Within ωB97M-V/SMD//B3LYP-D4, Si–O bond cleavage in SiF3-OSi(OH)F2 (a cluster model of SiO2) by HF in aqueous solution (explicit solvation by 3 further H2O, 1 mol dm⁻³ etchant, by an associative mechanism) (remark: this method missed its lab check) is found to have a Gibbs energy barrier at 25 °C (largest rise from the reactants or any minimum reached first) of 20.8 kJ/mol, a log10 of the Eyring rate per bond in s⁻¹ (25 °C, 1 mol/L of etchant) of 9.2 and a log10 of the second-order Eyring rate constant per bond in L mol⁻¹ s⁻¹ (25 °C, dilute limit) of 9.2.
Within optB88-vdW//rev-vdW-DF2, dissociation of adsorbed cyclo[CH(CH2CH3)CH2CH2CH2CH2CH2] into cyclo[C(CH2CH3)CH2CH2CH2CH2CH2]* and H* on Mo(321) (remark: the same calculation in rev-vdW-DF2 missed its lab check) is found to have an activation barrier from the adsorbed reactant of 0.87 eV and an energy of the transition state relative to the gas-phase reactant of -0.15 eV.